Simulation summary

the Sc-Co compound Sc6Co5 in Immm, No. 71 was studied in r²SCAN, where its enthalpy of formation equals -0.21 eV/atom. Within the bands' velocities (r2SCAN, with PBEsol's spin-orbit correction), HfNb2C2 in Immm is found to have a ħω_p (r²SCAN) of 4.04 eV. Mo3Te3Se in R-3 was studied in r2SCAN+rVV10, where its average volume per atom equals 24.8 Å^3/atom. strontium gallium germanide (SrGa3Ge) in I4mm, No. 107 was studied in r²SCAN, where its rigidity modulus equals 22 GPa and its Young's modulus equals 59 GPa. titanium tin oxide (Ti3SnO8) in P2, No. 3 was studied in G₀W₀@r2SCAN, where its computed minimum direct G0W0 band gap without excitonic effects equals 4.39 eV. Within r²SCAN, vanadium molybdenum oxide (VMo2O6) in P4_2/mnm, No. 136 is found to have a computed band gap of 0.00 eV. V7(PO4)6 in P-1, No. 2 was studied in HSE, where its computed band gap equals 0.06 eV. Ca10Al6Ge9 in R-3m was studied in HSE, where its computed band gap equals 0.24 eV. Within HSE, Gd2Si2O7 in P2_1/c, No. 14 is found to have a computed band gap of 6.43 eV. Within HSE, ScSbS3 in P2_1/m, No. 11 is found to have a computed band gap of 1.46 eV. the Dy-Ag-Tl compound DyAgTl2 in I4/mmm, No. 139 was studied in r²SCAN, where its enthalpy of formation equals -0.29 eV/atom. Heusler LaCu2In was studied in r²SCAN, where its net magnetization equals 0.00 μB per atom.